Calculated properties

Experiment gives SrBr2 (P4/n) a formation enthalpy of -716 kJ/mol (298 K). Within DFT (r2SCAN), SrBr2 [Pmn21] is found to have a formation energy from the elements of -2.4 eV per atom.
LiPtGe [P63/mmc] was studied in DFT (r2SCAN), where its formation energy from the elements equals -0.6 eV per atom.
PdP2 [I-42d] was studied in DFT (r2SCAN), where its formation energy from the elements equals -0.4 eV per atom.
FeOCl-type ZrNI was studied in rev-vdW-DF2, where its formation energy from the elements equals -1.5 eV per atom.
Within r²SCAN+D4, Ta2O4(TeO3) [C2] is found to have a formation energy from the elements of -2.5 eV per atom.
Within hybrid DFT (HSE06), Zn2AsN3 [Cmc21] is found to have a formation energy from the elements of 0.0 eV per atom.
Within DFT (r2SCAN), LaCd3InSe5 [P3m1] is found to have a formation energy from the elements of -1.0 eV per atom.
Within DFT (r2SCAN), Li5Al4Sn [P4/mmm] is found to have a formation energy from the elements of -0.1 eV per atom.